Calculations on oxygen interstitial migration in Ti3SiC2 (space group P63/mmc, hexagonal) (at the rate-limiting saddle point for three-dimensional migration, O adjacent to 1 C and 4 Ti, while at equilibrium O replaces one C and pushes it off its site) with r2SCAN meta-GGA yield a nearest O–C separation of 1.69 Å, a nearest O–Ti separation of 1.90 Å, an O offset from the nearest ideal C position of 1.55 Å and a jump length λ of the oxygen atom of 1.47 Å.